Simulation summary

## ScHfO (space group No. 129)
DFT (PBEsol) results
energy of formation: -2.01 eV per atom

## tetragonal YNbO4 (space group I41/a)
DFT-LDA results
remark: doubtful: it includes the strain energy of another functional's geometry
energy of formation: -3.55 eV per atom

## Sr2Cu2GeSi (space group No. 99)
DFT (PBEsol) results
energy of formation: -0.39 eV per atom

## CuPt4 (space group No. 87)
r2SCAN meta-GGA results
energy of formation: -0.09 eV per atom

## V3CN2 (space group No. 46)
BEEF-vdW results
remark: doubtful: it includes the strain energy of another functional's geometry
energy of formation: -0.64 eV per atom

## CaYS2 (space group No. 123)
TM results
energy of formation: -2.21 eV per atom

## RbNa2NbO4 (space group I-42m)
r2SCAN meta-GGA results
energy of formation: -2.39 eV per atom

## LaScAuSi2 (space group No. 119)
DFT (PBEsol) results
energy of formation: -0.82 eV per atom